Simulation summary

| formula | system | method | remark | result |
|---|---|---|---|---|
| hydroxylated low-cristobalite SiO₂(101) with 4.9 non-geminal silanols per nm² | etch step (*O)3SiF + CH2F2(g) → (*O)2SiF2 + *OCH2F (CH2F2 breaking the Si-O back bond), 1.63 nm² cell | HSE06-D3(BJ)//r2SCAN+rVV10 | not checked against measurements | energy of adsorption before the reaction step (negative if bound) -0.36 eV; reaction energy from the separated reactants to the product 0.36 eV |
| otherwise Br-covered Si(001) with a (2×1) reconstruction | reaction AsH3(g) → AsH2* + H* (dissociative adsorption) at the two atoms of one dimer (bare Si and bare Si), 2.36 nm² cell | r2SCAN+rVV10 | not checked against measurements | energy of adsorption before reaction, with negative values for bound states -1.16 eV; reaction energy relative to the separated reactants -2.62 eV |